tetragonal FrRb<sub>2</sub>SiF<sub>7</sub> [No. 127] by r²SCAN → electron occupation of the 4p subshell per rubidium atom 6.0, occupied Rb 4p band center relative to the valence band maximum -8.42 eV, electron occupation of the 3p subshell per silicon atom 0.6, occupied Si 3p band center relative to the valence band maximum -5.71 eV, electron occupation of the 2p subshell per fluorine atom 5.7, occupied F 2p band center relative to the valence band maximum -3.24 eV
tetragonal Ni(VO)<sub>2</sub>(PO<sub>4</sub>)<sub>2</sub>·4H<sub>2</sub>O [No. 87] by r2SCAN+U → electron occupation of the 3p subshell per phosphorus atom 1.0, occupied P 3p band center relative to the valence band maximum -6.48 eV, electron occupation of the 2p subshell per oxygen atom 5.0, occupied O 2p band center relative to the valence band maximum -4.42 eV
orthorhombic Ti<sub>3</sub>Al<sub>5</sub> [No. 47] by r²SCAN → electron occupation of the 3d subshell per titanium atom 3.0, DOS-weighted average of E − E<sub>F</sub> over occupied Ti 3d states -1.52 eV, electron occupation of the 3p subshell per aluminum atom 2.3, DOS-weighted average of E − E<sub>F</sub> over occupied Al 3p states -3.48 eV
rhombohedral RaAg<sub>6</sub>Cl<sub>8</sub> [No. 148] by r2SCAN+rVV10 → electron occupation of the 4d subshell per silver atom 9.9, occupied Ag 4d band center relative to the valence band maximum -2.01 eV, electron occupation of the 3p subshell per chlorine atom 5.6, occupied Cl 3p band center relative to the valence band maximum -2.80 eV